Calculated properties

P on N's site in β-Si3N4 (P63/m) (on the N site with 3 Si neighbours at a mean 1.74 Å, net spin 0 μB at charge 0 and 1 μB at charge -1) was studied in r2SCAN (remark: one charge is never the lowest (negative U); such values missed their lab check), where its structural relaxation energy of the q = 0 state from the atomic positions of the q = -1 state equals 1.87 eV, its Huang–Rhys factor for lattice relaxation after the charge-state change -1 → 0, evaluated in charge state 0 equals 34, its effective vibrational quantum ħΩ at charge 0 along the generalized coordinate Q between charge states 0 and -1 equals 51 meV, its effective vibrational quantum ħΩ at charge -1 along the generalized coordinate Q between charge states 0 and -1 equals 50 meV and its emission linewidth at 0 K for hole capture by the -1 charge state equals 0.78 eV.